Calculated properties

formula & space group & case & theory & remark & result & lab value \\
\hline
Sc2InO & R-3m & - & DFT (PBEsol) & - & density of states within about 0.2 eV of the Fermi energy 0.297 states/eV per atom; Fermi velocity averaged over the Fermi surface 5.030 10⁵ m/s & - \\
BaMgOP$_2$Sr$_2$ & I4mm & - & MACE-MPA-0 (machine-learned potential) & - & frequency of the lowest Γ-point optical mode (negative values denote imaginary frequencies) -144.7 1/cm & - \\
Al$_3$GaHg$_2$Te$_8$ & C2 & - & r2SCAN meta-GGA & - & electron band mass 0.17 mₑ & - \\
C6H4BrNO3 & P21/c & at 2 GPa & optPBE-vdW & - & theoretical band gap 1.5 eV & - \\
MnPdPtO6 & P-31m & - & HSE06 hybrid DFT & not the ground state & theoretical band gap 2.3 eV & - \\
Hf$_2$S$_6$V & R$\bar{3}$ & (0001) biaxial strain, ε = -1.5% & rev-vdW-DF2 & - & net magnetic moment μ 0.1 Bohr magnetons per atom & - \\
HgSSn & Cmcm & at a pressure of 1.5 GPa & MS-B86bl & - & theoretical band gap 0.0 eV & - \\
α-Fe2O3 & R-3c & +2.25% shear strain between [11-20] and [0001] & r2SCAN meta-GGA & - & net magnetic moment μ 2.0 Bohr magnetons per atom & unstrained Fe2O3 (α (hematite), R-3c): saturation moment per atom 0.002 μB (in a saturating field, along perpendicular to [111], weak ferromagnetic moment of canted antiferromagnet) \\
Zn4S2SeTe & Pm & -2.4% biaxial strain in the (001) plane & DFT (PBEsol) & - & electron band mass 0.16 mₑ & - \\
SiH4 & C2/c & at 2 GPa & HSE06+D3 & - & theoretical band gap 6.5 eV & - \\
Ge$_2$Te$_5$ & C2/m & - & r2SCAN meta-GGA & - & average volume per atom 33 Å^3/atom & - \\
HfTi2Al2N5 & R-3m & - & r2SCAN meta-GGA & - & density 6.964 g cm⁻³; mean nearest-neighbor separation 2.075 Å; a-axis length 2.979 Å; c lattice constant 37.06 Å; average distance from the Al site to its 6 nearest neighbors 2.054 Å & - \\
COS & R3m & at a pressure of 3 GPa & optB88-vdW & - & average volume per atom 17 Å^3/atom & - \\
MgMn$_4$Se$_2$Te$_3$ & I$\bar{4}$m2 & in the ferromagnetic phase & B1WC & - & maximum site-projected spin moment 4.499 Bohr magnetons & - \\
Au$_2$CaSi$_2$ & I4/mmm & - & HSE06 hybrid DFT & doubtful: it includes the strain energy of another functional's geometry & ΔE$_f$ -0.5 eV/atom & - \\
Au$_3$SbSr$_4$ & I4/mmm & (001) biaxial strain, ε = +1% & HSE06 hybrid DFT & - & average volume per atom 30 Å^3/atom & - \\
CuPt$_4$RhTi$_6$ & Fmmm & - & HSE06 hybrid DFT & - & theoretical band gap 0.0 eV & - \\
C$_7$H$_5$NO$_5$ & P$\bar{1}$ & - & DD-r²SCANH & - & theoretical band gap 5.1 eV & - \\
B11 AuTi & P4/nmm & -1.6% [001] uniaxial strain & r²SCAN-L & - & density of states within about 0.2 eV of the Fermi energy 0.530 states/eV per atom; Fermi velocity averaged over the Fermi surface 3.927 10⁵ m/s; ΔE vs. the undeformed cell 1.385 meV per atom; σ (uniaxial, tension positive) -1.621 GPa & - \\
Cd$_2$HgSeTe$_3$Zn & Pmm2 & - & DFT-LDA & - & ΔE$_f$ -0.3 eV/atom & - \\
F$_3$Li$_3$MoO$_3$ & R3 & - & HSE06 hybrid DFT & - & a-axis length 5.057 Å; c lattice constant 13.94 Å; density 3.579 g cm⁻³; mean nearest-neighbor separation 1.885 Å & - \\
FeOCl & - & sheet & HSEsol & not the ground state & maximum site-projected spin moment 4.192 Bohr magnetons & - \\
FeMn$_2$Pd$_9$ & P$\bar{3}$m1 & lattice parameters set to Mn$_2$FeNi$_9$ values & HISS & - & theoretical band gap 0.0 eV & - \\
MnNi2 & P21/m & +3% uniaxial strain along [100] & r2SCAN meta-GGA & doubtful & average volume per atom 11 Å^3/atom & - \\